Calculated properties

Crystal & Symmetry & Case & Theory & Result \\
\hline
BiSb$_3$Se$_2$Te$_4$ & Cm & nanosheet, 2 layers thick & PBE+D3(BJ) & nearest-neighbor distance averaged over all atoms 2.983 Å; vertical distance between the top and bottom atoms 17.02 Å; mean spacing of neighbouring layers 9.894 Å \\
rock-salt LaTe & Fm-3m & (110) facet, thickness t = 13.6 Å & r2SCAN meta-GGA & nearest-neighbor distance averaged over all atoms 3.185 Å; film thickness measured between the outermost atomic centers 11.73 Å; minimum distance between any two atoms 3.088 Å \\
GaAl$_2$As$_2$P & Cm & (010) facet, thickness t = 10.0 Å & GGA-PBE & nearest-neighbor distance averaged over all atoms 2.398 Å; film thickness measured between the outermost atomic centers 8.537 Å; minimum distance between any two atoms 2.338 Å \\
W & - & (001) film, about 14 Å thick, with Nb for the outermost W & DFT-LDA & nearest-neighbor distance averaged over all atoms 2.704 Å; vertical distance between the top and bottom atoms 12.43 Å; minimum distance d$_{min}$ from a substitution site to any atom in the rest of the slab 2.697 Å \\
HfZrO$_4$ & P2$_1$ & (001) facet, thickness t = 5.3 Å & GGA-PBE & nearest-neighbor distance averaged over all atoms 1.985 Å; film thickness measured between the outermost atomic centers 4.590 Å; minimum distance between any two atoms 1.923 Å \\
PdSeS & P2$_1$/c & (001) facet, thickness t = 8.5 Å & GGA-PBEsol & nearest-neighbor distance averaged over all atoms 2.274 Å; film thickness measured between the outermost atomic centers 6.317 Å; minimum distance between any two atoms 2.046 Å \\
CsCl-type CoFe & - & (110) facet, thickness t = 6.0 Å & GGA-PBE & nearest-neighbor distance averaged over all atoms 2.428 Å; film thickness measured between the outermost atomic centers 4.036 Å; minimum distance between any two atoms 2.391 Å \\
Ag2CoSn & P4/nmm & (100) surface, 8.2 Å film & GGA-PBEsol & nearest-neighbor distance averaged over all atoms 2.637 Å; film thickness measured between the outermost atomic centers 6.344 Å; minimum distance between any two atoms 2.493 Å \\
VNbO$_4$ & I-4m2 & (100) facet, thickness t = 3.9 Å & GGA-PBEsol & nearest-neighbor distance averaged over all atoms 1.866 Å; film thickness measured between the outermost atomic centers 2.500 Å; minimum distance between any two atoms 1.806 Å \\
NbWTe4 & Cm & sheet, 4 layers & PBE+D3(BJ) & nearest-neighbor distance averaged over all atoms 2.732 Å; vertical distance between the top and bottom atoms 23.95 Å; mean spacing of neighbouring layers 6.707 Å \\
β1-NiZn & P4/mmm & (110) facet, thickness t = 9.4 Å & GGA-PBEsol & nearest-neighbor distance averaged over all atoms 2.449 Å; film thickness measured between the outermost atomic centers 7.729 Å; minimum distance between any two atoms 2.403 Å \\
Cs$_2$O & R-3m & (11-20) facet, thickness t = 6.4 Å & GGA-PBE & nearest-neighbor distance averaged over all atoms 2.647 Å; film thickness measured between the outermost atomic centers 4.474 Å \\
Be$_3$CdS$_2$Te$_2$ & R3m & (11-20) facet, thickness t = 9.8 Å & GGA-PBE & nearest-neighbor distance averaged over all atoms 2.249 Å; film thickness measured between the outermost atomic centers 8.616 Å; minimum distance between any two atoms 2.020 Å \\
LiZnN & F-43m & (110) facet, thickness t = 5.2 Å & GGA-PBE & nearest-neighbor distance averaged over all atoms 2.060 Å; film thickness measured between the outermost atomic centers 3.971 Å; minimum distance between any two atoms 1.989 Å \\
rock-salt YS & - & (001) facet, thickness t = 10.9 Å & r2SCAN meta-GGA & nearest-neighbor distance averaged over all atoms 2.741 Å; film thickness measured between the outermost atomic centers 8.761 Å; minimum distance between any two atoms 2.699 Å \\
TiNbO4 & Cmmm & (010) surface, 13.5 Å film & GGA-PBEsol & nearest-neighbor distance averaged over all atoms 1.942 Å; film thickness measured between the outermost atomic centers 12.86 Å; minimum distance between any two atoms 1.812 Å \\
CdZnSeTe & R3m & (11-20) facet, thickness t = 8.6 Å & r2SCAN meta-GGA & nearest-neighbor distance averaged over all atoms 2.514 Å; film thickness measured between the outermost atomic centers 6.917 Å; minimum distance between any two atoms 2.383 Å \\
BaSrF$_2$Cl$_2$ & Imma & (110) facet, thickness t = 6.5 Å & GGA-PBE & nearest-neighbor distance averaged over all atoms 2.634 Å; film thickness measured between the outermost atomic centers 5.917 Å; minimum distance between any two atoms 2.321 Å \\
MgGeN$_2$ & P3m1 & (11-20) facet, thickness t = 9.6 Å & GGA-PBEsol & nearest-neighbor distance averaged over all atoms 1.866 Å; film thickness measured between the outermost atomic centers 8.580 Å; minimum distance between any two atoms 1.747 Å \\
Pb$_5$Se$_4$Te & C2/m & (100) facet, thickness t = 6.3 Å & GGA-PBEsol & nearest-neighbor distance averaged over all atoms 2.846 Å; film thickness measured between the outermost atomic centers 4.958 Å; minimum distance between any two atoms 2.821 Å \\
ZrPt & - & (001) thin film, approximately 8 Å thick, with Ni on the outermost Pt sites & GGA-PBEsol & nearest-neighbor distance averaged over all atoms 2.588 Å; vertical distance between the top and bottom atoms 6.027 Å; minimum distance d$_{min}$ from a substitution site to any atom in the rest of the slab 2.557 Å \\
β-Sn$_3$N$_4$ & - & (0001) facet, thickness t = 5.2 Å & GGA-PBE & nearest-neighbor distance averaged over all atoms 2.028 Å; film thickness measured between the outermost atomic centers 4.707 Å; minimum distance between any two atoms 1.963 Å \\
PdNi$_2$ & I4/mmm & (101) facet, thickness t = 7.7 Å & GGA-PBE & nearest-neighbor distance averaged over all atoms 2.454 Å; film thickness measured between the outermost atomic centers 6.359 Å; minimum distance between any two atoms 2.384 Å \\
w-BN & P6$_3$mc & (10-10) facet, thickness t = 15.5 Å & GGA-PBE & nearest-neighbor distance averaged over all atoms 1.530 Å; film thickness measured between the outermost atomic centers 13.89 Å; minimum distance between any two atoms 1.393 Å \\